r2SCAN meta-GGA run on Sr2MgPd2Al (space group Ibam) finished: imaginary part of the interband dielectric function at 3 eV = 5.9, imaginary part of the interband dielectric function at 5 eV = 2.8
r2SCAN meta-GGA run on Mg5Hf3 (space group P4/mmm) finished: PDOS(EF) of hafnium 5d orbitals per eV per atom of Hf = 0.94
r2SCAN+rVV10 run on Cs2RbTaTe4 (space group I-42m) finished: density-of-states mass of conduction electrons = 0.90 mₑ, effective density of states in the conduction band at room temperature = 2.1e+19 cm^-3, energy separation between the two lowest conduction bands = 0.05 eV, effective mass (holes) = 1.1 mₑ, hole density-of-states effective mass = 1.8 mₑ, Nv at room temperature = 6.1e+19 cm^-3
r2SCAN meta-GGA run on SrMgZn2 (space group Pnma) finished: imaginary part of the interband dielectric function at 0.5 eV = 111, imaginary part of the interband dielectric function at 0.75 eV = 57, imaginary part of the interband dielectric function at 1 eV = 36, imaginary part of the interband dielectric function at 1.25 eV = 23, imaginary part of the interband dielectric function at 1.5 eV = 17, imaginary part of the interband dielectric function at 2 eV = 9.1
r2SCAN+rVV10 run on K2Tl3Br5 (space group C2/m) finished: energy offset between the first and second valence bands = 0.03 eV
r2SCAN meta-GGA run on Cs3KTl2F9 (space group P-3m1) finished: mean atomic volume = 20.7 Å3/atom
r2SCAN meta-GGA run on Pd9PtGa2 (space group P4/mmm) finished: L* = 83, CIELAB a* (+ red, − green) = 1, b* (CIELAB color) = 4, CIELAB chroma C* = 4
r2SCAN+rVV10 run on C15H8BrNS2 (space group P-1) finished: density-of-states mass of conduction electrons = 4.7 mₑ, effective density of states in the conduction band at room temperature = 2.6e+20 cm^-3, energy separation between the two lowest conduction bands = 0.12 eV, effective mass (holes) = 5.1 mₑ, hole density-of-states effective mass = 6.2 mₑ, Nv at room temperature = 3.9e+20 cm^-3
r2SCAN meta-GGA run on AuP2 (space group C2/c) finished: mean atomic volume = 18.6 Å3/atom
r2SCAN meta-GGA run on Co3Zn10 (space group Fmm2) finished: computed energy band gap = 0.00 eV
r2SCAN meta-GGA run on Sr2CuF8 (space group P-1) finished: K/G = 2.72, vl = 3.55 km/s, speed of sound (transverse waves) = 1.76 km/s, mean acoustic wave velocity = 1.98 km/s, Debye temperature (ΘD) = 246 K, minimum lattice thermal conductivity = 0.69 W/mK
HSE06 hybrid DFT run on MnSc2CrO6 (space group P21/c) finished: computed direct gap Eg^dir = 3.17 eV
r2SCAN+rVV10 run on Y5Te4S (space group I4/mmm) finished: L* = 59, CIELAB a* (+ red, − green) = 15, b* (CIELAB color) = 12, CIELAB chroma C* = 19
r2SCAN meta-GGA run on SrIrO4 (space group C2/c) finished: C46 = -3.2 GPa
r2SCAN meta-GGA run on Pd3Au2Sn2 (space group R-3m) finished: wavelength at the reflectance minimum = 610 nm, reflectance at the dip minimum = 53 %
r2SCAN meta-GGA run on Ni2W(CN)8 (space group I4/mcm) finished: effective mass of holes in the a–b plane = 2.4 mₑ, mh* (∥ c) = 1.2 mₑ